Calculated properties

Q: What does HSEsol give for a (001)-oriented film of Co2Ni (approximately 10 Å thick, {100} in cubic notation)?
A: The net magnetic moment is 1.55 μB per atom.

Q: What does PBEsol give for the (110) surface plane of Nd2Cu2Cd (space group Cmmm, orthorhombic) (4.0 Å thick layer)?
A: The net magnetic moment is 1.58 μB per atom.

Q: What does HSE06 give for the (0001) surface of AmCl3 (space group P63/m) (8.2 Å film)?
A: The net magnetic moment is 1.50 μB per atom.

Q: What does HSE06 give for the (100) surface of FeHgO (space group C2/m) (4.3 Å film)?
A: The net magnetic moment is 1.33 μB per atom.

Task: estimate the r2SCAN+D3(BJ) result for BaCaRuAlO6 (space group F-43m, cubic) (remark: not the ground state).
Answer: net magnetic moment 0.30 μB per atom

Q: What does HSE06 give for CsCl-type DyAl?
A: The net magnetic moment is 2.47 μB per atom.

Q: What does r2SCAN+rVV10 give for the (110) surface plane of V2WFe (space group Fm-3m, cubic) (6.2 Å thick layer) (remark: doubtful)?
A: The net magnetic moment is 0.10 μB per atom.

Task: estimate the HSE06 result for a (0001)-oriented film of Pt3Ag2 (≈12 Å thick, Pt → Ru substitution at the outermost Pt sites).
Answer: net magnetic moment 0.78 μB per atom